First-principles data

hybrid DFT (HSE06) gives W2MoO6 [P-31m] (remark: doubtful: the average over energy may be far from the value at the Fermi level itself, and can even change the other way) a density of states within about 0.2 eV of the Fermi level of 0.208 states/eV per atom.
PET-OMat-S (machine-learned potential) gives cubic Cu1 In4 [Im-3m] a bulk modulus of 44 GPa.